At the r²SCAN with HSE06 band edges level, a vacancy on the strontium sublattice in orthorhombic CuS3ScSr in Cmcm, #63 (growth conditions giving the lowest defect formation energy) (remark: further charges may be stable) shows a defect formation energy of the -1 charge state for EF at the valence band edge of 1.66 eV and a defect formation energy of the -2 charge state for EF at the valence band edge of 1.93 eV.